DFT results

With r2SCAN+U+rVV10, we obtain for the (20-1) surface of CoC2O4·2H2O [C2/c] (ending in 2 H over O and CoC2O4, from the bulk band edges) a conduction band minimum below the vacuum level of 1.9 eV.
With r2SCAN+rVV10, we obtain for the (010) surface of monoclinic C12H8Ag2FeN8 [C2/c] (outermost layer half a plane of H, subsurface 2 C, 2 N, half a plane of H and 2 C, from the bulk band edges) a conduction band minimum below the vacuum level of 3.1 eV.
With HSE06 hybrid DFT, we obtain for the (100) surface of tetragonal Ba6Fe8S15 [I4/m] (outermost layer half a plane of Ba, subsurface 2 S, from the bulk band edges) a conduction band minimum below the vacuum level of 3.5 eV.
With r2SCAN+U, we obtain for the (010) surface of FeVO4 [Cmcm] (ending in half a plane of Fe over 2 O, from the bulk band edges) a conduction band minimum below the vacuum level of 6.0 eV.
With HSE06 hybrid DFT, we obtain for the (001) surface of monoclinic Ge2PtSe2Te2 [C2/m] (outermost layer Se, subsurface GeTe, from the bulk band edges) a conduction band minimum below the vacuum level of 5.0 eV.
With r2SCAN meta-GGA, we obtain for the (112) surface of Sr2ZnF6 [Cmce] (ending in SrF (out of SrF2) over F, ZnF2, F, SrF2 and F, from the bulk band edges) a conduction band minimum below the vacuum level of 1.6 eV.
With r2SCAN+rVV10, we obtain for the (100) surface of monoclinic As3Cd2Ge2P [C2] (outermost layer half a plane of As, subsurface CdGe, from the bulk band edges) a conduction band minimum below the vacuum level of 4.7 eV.
Calculations on the (001) surface of Ca4O(PO4)2 [P21] (ending in half a plane of Ca2O6 over O, from the bulk band edges) with HSE06 hybrid DFT yield a conduction band minimum below the vacuum level of 0.3 eV.
With HSE06 hybrid DFT, we obtain for the (001) surface of orthorhombic Se3Sn2Sr [Immm] (outermost layer half a plane of SrSe, subsurface SnSe, from the bulk band edges) a conduction band minimum below the vacuum level of 2.1 eV.
With HSE06 hybrid DFT, we obtain for the (001) surface of monoclinic Mg(NO3)2·2H2O [P21/c] (outermost layer O, subsurface half a plane of O and N, from the bulk band edges) a conduction band minimum below the vacuum level of 3.8 eV.
With r2SCAN+rVV10, we obtain for the (10-14) surface of rhombohedral LuSe2Tl [R-3m] (outermost layer Se, subsurface TlLu, from the bulk band edges) a conduction band minimum below the vacuum level of 3.0 eV.
Calculations on the (100) surface of TlAgTe [Pnma] (ending in Tl over Ag, from the bulk band edges) with r2SCAN+rVV10 yield a conduction band minimum below the vacuum level of 3.5 eV.